DFT results

According to Stillinger-Weber (force field), Zn$_{2}$SeTe (space group R3m) (under uniaxial strain of -1% in the [0001] direction) has a volume of 25.5 Å³ per atom.